{"formula": "anatase TiO2", "sg": "I41/amd", "case": "Ni_Ti defect, charge -1, spin 1/2, about D2d symmetry, nucleus: Ti with 6 O at 1.85 to 1.99 Å, 3.75 Å from the atom with the most spin, mean of 4 alike", "xc": "DD-PBE0 on HSE06 geometries", "remark": "hardly checked against measurements for such a metal", "isotropic HFCC of titanium-47 [MHz]": -0.86, "A_dip(⁴⁷Ti) (A∥ = A_iso + 2A_dip) [MHz]": -0.35}